LaYTi2O6 in P-3m1 | r2SCAN | total magnetic moment per atom: 0.04 μB/atom